β-Si₃N₄(0001) with a mixed termination of 6.0 NH₂ nm⁻² and 6.0 NH nm⁻², etch step (*N)ZrF3 + HF(g) → *NH + ZrF4(g) (HF breaking the last Zr-N back bond; once the site has reacted with 2 HF; Zr in place of the reacting Si atom; the site also has a dative bond to *NH2), 1.50 nm² slab model by r2SCAN+rVV10 (remark: this method missed its lab check on barriers) => barrier height ΔE‡ above the adsorbed pre-reaction complex 1.04 eV
sapphire (aluminium oxide), Vac_{O}–C_{Al} center, spin state with total moment 2 μB for defect charge -1 and 1 μB for defect charge -2 by HSE06 + one-dimensional multiphonon theory (remark: the same atoms are lower as another defect; it has rearranged away from the named sites; from an extrapolated curve; other routes probably dominate; such values missed their lab check badly, and real capture can be far faster) => σ_p(T = 300 K) for direct multiphonon capture of a hole at a defect of charge -2 9.6e-23 cm², σ_p(T = 150 K) for direct multiphonon capture of a hole at a defect of charge -2 7.6e-23 cm², σ_p(T = 450 K) for direct multiphonon capture of a hole at a defect of charge -2 3.6e-22 cm², direct multiphonon hole capture coefficient at 300 K for the defect in charge state -2 7.6e-16 cm³/s, activation energy of the hole capture cross section near 300 K for charge state -2 0.05 eV
Zn(C₂H₅)₂ adsorbed on Mo(110) already carrying 3.6 N(CH₃)₂ adsorbates per square nanometre, lateral cell area: 1.12 nm² by rev-vdW-DF2 (remark: the layer rearranges into a higher form than its reference, and a lower one may exist; an adsorbed state may be short-lived) => d_min(Zn–Mo), adsorbate Zn to surface Mo 2.63 Å, d_min(C–Mo), adsorbate C to surface Mo 2.49 Å, max. Zn-C bond length (adsorbate) 2.10 Å, d(C–C) in the adsorbate 1.53 Å
scandium and vanadium co-doped Hf₀.₅Zr₀.₅O₂, antipolar orthorhombic phase (Pbca), at 9.38% and 9.38% of cation sites, respectively, stress-free, Hf₁₃Zr₁₃Sc₃V₃O₆₄ SQS supercell, one configuration by r2SCAN+rVV10 (remark: not checked against measurements) => minimum pseudocubic lattice parameter 4.967 Å, pseudocubic lattice parameter b_pc, with a_pc ≤ b_pc ≤ c_pc 5.038 Å, maximum pseudocubic lattice parameter 5.203 Å
the aqueous cleavage of the Hf-O bond of Hf(OH)3-OZr(OH)3 (a cluster model of doped or mixed HfO2) by HCl, 3 further explicit waters, etchant at 1 mol/L, its parts already together, a path on which the metal first binds the new group by LC-ωPBE-D3(BJ)/SMD//B3LYP-D4 (remark: this method missed its lab check; the change with temperature is unreliable; the metal has fewer neighbors than in many solids, so may react far more easily than its film; the metal may hold too few waters; ωB97M-V's barriers on metals are below measured ones; forms with a further bridge, which can be much lower, were left out) => log10(k_Eyring/s⁻¹) per bond at 80 °C with 1 mol/L pre-associated etchant 4.2
(0001) face of bare ruthenium, ordered monolayer of the thiol C6HF5S (R-SH → RS* + ½ H2, R = pentafluorophenyl), surface density 3.97 molecules per nm², 2 in each cell by rev-vdW-DF2 => average number of molecule–surface bonds 3 per molecule, mean molecule–substrate sulfur–ruthenium bond distance 2.33 Å
SiH2(NHtBu)2 adsorbed on bare Ta(110), adsorbed without dissociation, 0.81/nm² by rev-vdW-DF2 (remark: the same calculation in r2SCAN+rVV10 missed its lab check; at best metastable, as a reacted form is lower in r2SCAN+rVV10) => E_ads (negative for stable adsorption) -3.00 eV
ZB gallium(III) arsenide, S_{As}–Cu_{Ga} center, charge -1, atom: As with 1 Cu at 2.37 Å and 3 Ga at 2.42 to 2.43 Å, 2.4 Å from the defect by HSE06 ΔSCF on r2SCAN geometries (remark: such values missed their lab check; one k-point can split like atoms by about 0.3 eV) => As 3d core-level shift (CLS) referenced to the ideal bulk crystal -0.72 eV